{"formula": "tetragonal MoO6Sr2Zn", "case": "H in an interstitial position, in the growth that favours it most", "xc": "r²SCAN with HSE06 band edges", "remark": "further charges may be stable", "formation energy at the VBM for charge state +1 [eV]": -1.84, "formation energy at the VBM for charge state 0 [eV]": 1.21}
{"formula": "orthorhombic BiMg2O6P", "sg": "Pnma", "case": "Pb on the Bi site", "xc": "r²SCAN with HSE06 band edges", "(0/−1) level relative to the valence band maximum [eV]": 1.72, "(0/−1) level's depth below the conduction band minimum [eV]": 3.36}
{"formula": "trigonal Bi2In4S9", "sg": "P-3c1", "case": "Cr on the In site, site 4d at 1/3 2/3 0.02", "xc": "r²SCAN with HSE06 band edges", "remark": "further charges may be stable", "ZPL position for hole capture by a center of charge -1 [eV]": 1.77, "reorganisation energy λ for hole capture by a centre of charge -1 [eV]": 0.32, "mean phonon energy ħω for hole capture at q = -1 [meV]": 30, "lower bound on the electron–phonon coupling strength (Huang–Rhys S) for hole capture at defect charge -1": 10.6, "classical barrier height Eb for nonradiative h⁺ capture at q = -1 [eV]": 1.61, "peak emission energy Eem for hole capture at charge -1 (if radiative) [eV]": 1.44}
{"formula": "monoclinic MnO6Se2Sr", "sg": "P2_1/c", "case": "(011) surface, outermost layer O, subsurface Mn, from the bulk band edges", "xc": "HSE06", "EA [eV]": 1.50}
{"formula": "rhombohedral C5ScTa4", "sg": "R-3m", "case": "(10-110) surface, outermost layer C5ScTa4, subsurface C5ScTa4", "xc": "r2SCAN", "outward relaxation of surface C atoms relative to the slab center [Å]": 0.03, "outward relaxation of surface Ta atoms relative to the slab center [Å]": -0.15, "outward relaxation of surface Sc atoms relative to the slab center [Å]": 0.04}
{"formula": "cubic CoSSb", "sg": "P2_13", "case": "(100) surface, outermost layer SbS, subsurface Co, from the bulk band edges", "xc": "HSE06", "ionization energy [eV]": 5.53}
{"formula": "fluorite-type CaF2", "sg": "Fm-3m", "case": "Sn–vacancy pair moving on the Ca sublattice, neutral charge state", "xc": "r2SCAN", "migration energy (Em) for three-dimensional transport [eV]": 1.77, "maximum E_saddle among steps that move the dopant [eV]": 1.38}
{"formula": "monoclinic Ca2GePd6", "sg": "C2/m", "case": "(110) surface, outermost layer Pd, subsurface Ca", "xc": "r2SCAN", "surface energy σ [J m-2]": 1.30}